Calculated properties

Within r2SCAN shifted to the HSE06 gap, Ca2HgO2Cl2 (No. 12) is found to have an absorption threshold for vertical transitions at α = 1 μm⁻¹ of 5.32 eV, a theoretical E_onset − E_g of 0.38 eV, an absorption threshold for vertical transitions at α = 10 μm⁻¹ of 5.77 eV, a direct optical absorption coefficient α at λ = 589 nm of 0.00 per μm and a theoretical maximum power conversion efficiency of a 0.5 μm thick solar cell from direct absorption of 0.0 %.
Within r2SCAN shifted to the HSE06 gap, tetragonal HfF4 is found to have an absorption threshold for vertical transitions at α = 1 μm⁻¹ of 8.97 eV, a theoretical E_onset − E_g of 0.69 eV, an absorption threshold for vertical transitions at α = 10 μm⁻¹ of 9.48 eV, a direct optical absorption coefficient α at λ = 589 nm of 0.00 per μm and a theoretical maximum power conversion efficiency of a 0.5 μm thick solar cell from direct absorption of 0.0 %.